First-principles data

When P trapped at a vacancy of N in Ti<sub>2</sub>N (titanium nitride) (P4<sub>2</sub>/mnm, No. 136) (P next to 6 Ti, including the vacancy's formation, P taken from PH3 with release of H2, removed N referred to the pure element) is calculated with r2SCAN+rVV10 on rescaled r2SCAN geometries (remark: not checked against measurements), the solution energy without ZPE correction is 3.20 eV and the solution energy including r2SCAN zero-point energy is 3.04 eV.
When a Si-on-Al substitution in Au-Al compound AuAl<sub>2</sub> (Fm-3m, No. 225) (rich limits set by the pure elements or spontaneous vacancies, ignoring other compounds) is calculated with RPBE on r2SCAN geometries (remark: not checked against measurements), the dissolution energy of Si from bulk Si (Au-rich) is 0.32 eV and the dissolution energy of Si from bulk Si (Al-rich) is 0.94 eV.
We ran RPBE on r2SCAN geometries on a Zn-on-Zr substitution in ZrSi<sub>2</sub> (zirconium silicide) (Cmcm, No. 63) (rich limits set by the pure elements or spontaneous vacancies, ignoring other compounds) (remark: not checked against measurements) and found that its dissolution energy of Zn from bulk Zn (Zr-rich) is 3.72 eV and its dissolution energy of Zn from bulk Zn (Si-rich) is 2.06 eV.
When a Cd-on-Al substitution in Ti<sub>2</sub>AlC (titanium aluminum carbide) (P6<sub>3</sub>/mmc, No. 194) is calculated with PBEsol on r2SCAN geometries (remark: not checked against measurements), the heat of solution of cadmium (references: bulk Cd and bulk Al) is 0.83 eV.
When an Ir-on-Al substitution in Os-Al compound OsAl (Pm-3m, No. 221) (rich limits set by the pure elements or spontaneous vacancies, ignoring other compounds) is calculated with PBEsol on r2SCAN geometries (remark: not checked against measurements), the dissolution energy of Ir from bulk Ir (Os-rich) is 1.36 eV and the dissolution energy of Ir from bulk Ir (Al-rich) is 2.06 eV.
We ran optB86b-vdW on r2SCAN geometries on an Ag-on-Hf substitution in HfC (hafnium carbide) (Fm-3m, No. 225) (remark: not checked against measurements) and found that its heat of solution of silver (references: bulk Ag and bulk Hf) is 7.47 eV.
When C trapped at a vacancy of N in Ti<sub>2</sub>AlN (titanium aluminum nitride) (P6<sub>3</sub>/mmc, No. 194) (C next to 6 Ti, including the vacancy's formation, C taken from CH4 with release of H2, removed N referred to the pure element) is calculated with r2SCAN+rVV10 on rescaled r2SCAN geometries (remark: not checked against measurements), the solution energy without ZPE correction is 3.10 eV and the solution energy including r2SCAN zero-point energy is 2.55 eV.
When Re on Nb's site in NbSi2 (P6222) is calculated with PBEsol on r2SCAN geometries (remark: not checked against measurements), the heat of solution of rhenium (references: bulk Re and bulk Nb) is 0.88 eV.
We ran DD-PBE0 on r2SCAN geometries on an extra Cd atom in amorphous Si3N4 (charge 0, mean over cells' lowest sites) (remark: not checked against measurements; a learned potential made the glass; the guest binds to a flaw of the glass in some cells) and found that its solution energy relative to a free cadmium atom is 0.39 eV.
We ran RPBE on r2SCAN geometries on interstitial Ag in MoP (molybdenum phosphide) (P-6m2, No. 187) (remark: not checked against measurements) and found that its heat of solution of Ag from bulk silver is 7.27 eV.
When Zn on Pd's site in Pd2Si (P-62m) (the lowest of the inequivalent sites, rich limits set by the pure elements or spontaneous vacancies, ignoring other compounds) is calculated with PBEsol on r2SCAN geometries (remark: not checked against measurements), the dissolution energy of Zn from bulk Zn (Pd-rich) is 0.80 eV and the dissolution energy of Zn from bulk Zn (Si-rich) is -0.35 eV.
When one excess Pd atom in hydrogenated a-SiCN at 39 at.% H (charge -1, Fermi level at mid-gap, mean over cells' lowest sites) is calculated with PBEsol on r2SCAN geometries (remark: not checked against measurements; the glass is a bond-switching model), the insertion energy relative to bulk Pd is 2.11 eV and the solution energy relative to a free palladium atom is -2.33 eV.
When In on Si's site in TaSi2 (P6222) is calculated with DFT-r2SCAN (remark: not checked against measurements), the heat of solution of indium (references: bulk In and bulk Si) is 1.87 eV.
When an extra Sn atom in amorphous Si4O5N2 (charge 0, mean over cells' lowest sites) is calculated with r2SCAN+rVV10 on r2SCAN geometries (remark: not checked against measurements; a learned potential made the glass), the insertion energy relative to bulk Sn is 1.12 eV and the solution energy relative to a free tin atom is -2.27 eV.
When interstitial Ni in amorphous La<sub>2</sub>Si<sub>2</sub>O<sub>7</sub> (charge +2, Fermi level at mid-gap, mean over cells' lowest sites) is calculated with r2SCAN+rVV10 on r2SCAN geometries (remark: not checked against measurements; a learned potential made the glass; the glass settled further in some cells), the insertion energy relative to bulk Ni is 1.01 eV and the solution energy relative to a free nickel atom is -3.84 eV.
When a Sn-on-C substitution in TaC (tantalum carbide) (Fm-3m, No. 225) (rich limits set by the pure elements or spontaneous vacancies, ignoring other compounds) is calculated with RPBE on r2SCAN geometries (remark: not checked against measurements), the dissolution energy of Sn from bulk Sn (Ta-rich) is 8.05 eV and the dissolution energy of Sn from bulk Sn (C-rich) is 8.47 eV.
When interstitial Al in NbB<sub>2</sub> (niobium boride) (P6/mmm, No. 191) is calculated with PBEsol on r2SCAN geometries (remark: not checked against measurements; it pushes an atom of B off its site), the heat of solution of Al from bulk aluminum is 8.21 eV.
We ran DFT-r2SCAN on N trapped at a vacancy of C in WC (tungsten carbide) (P-6m2, No. 187) (N next to 6 W and 2 C, including the vacancy's formation, N taken from N2 gas, removed C referred to the pure element) (remark: not checked against measurements) and found that its solution energy without ZPE correction is -1.16 eV and its ZPE-corrected solution energy is -1.13 eV.
When an Y-on-Al substitution in Ru-Al compound RuAl (Pm-3m, No. 221) is calculated with DFT-r2SCAN (remark: not checked against measurements), the heat of solution of yttrium (references: bulk Y and bulk Al) is 2.04 eV.
When N trapped at a vacancy in Re (P63/mmc) (N next to 5 Re, including the vacancy's formation, N taken from N2 gas) is calculated with r2SCAN+rVV10 on rescaled r2SCAN geometries (remark: not checked against measurements), the solution energy without ZPE correction is 2.45 eV and the solution energy including r2SCAN zero-point energy is 2.48 eV.
When interstitial Cu in Ni<sub>3</sub>Si (nickel silicide) (Pm-3m, No. 221) is calculated with DFT-r2SCAN (remark: not checked against measurements; it pushes an atom of Ni off its site), the heat of solution of Cu from bulk copper is 4.06 eV.
When a Be-on-Mo substitution in Mo<sub>3</sub>Si (molybdenum silicide) (Pm-3n, No. 223) (rich limits set by the pure elements or spontaneous vacancies, ignoring other compounds) is calculated with RPBE on r2SCAN geometries (remark: not checked against measurements), the dissolution energy of Be from bulk Be (Mo-rich) is 1.35 eV and the dissolution energy of Be from bulk Be (Si-rich) is 0.94 eV.
When a Cd-on-Hf substitution in HfN (hafnium nitride) (Fm-3m, No. 225) is calculated with DFT-r2SCAN (remark: not checked against measurements), the heat of solution of cadmium (references: bulk Cd and bulk Hf) is 4.30 eV.
When a single Ag impurity atom in glassy SiO<sub>2</sub> with 1 OH group to 6 Si (charge +2, Fermi level at mid-gap, mean over cells' lowest sites) is calculated with HSE06 on r2SCAN geometries (remark: not checked against measurements; the glass is a bond-switching model; an electronic state is unsure; this method may prefer other sites), the solution energy relative to a free silver atom is 2.75 eV.